CdH4P2O4 (No. 15) | r2SCAN+rVV10 | magnetic moment per atom: 0.00 μB per atom